Simulation summary

r²SCAN molecular dynamics run on fluorinated monoclinic HfO2(-111) at a coverage of 18.3 F nm⁻², recoil ejection of F from the surface, one trajectory, outermost F atom with 1 F-Hf bond to the surface given 8.179 eV at 25° from the outward surface normal, random unshadowed azimuth, cell area 1.31 nm², T = 0 K finished: greatest force pulling the F back = 3.89 eV/Å, rise of the F at the greatest force = 0.40 Å, angle of its flight from the normal (as the F comes clear) = 31 degrees, kinetic energy of its lateral motion (as the F comes clear) = 0.46 eV, kinetic energy of the slab (as the F comes clear) = 0.15 eV, largest displacement in the slab (as the F comes clear) = 0.25 Å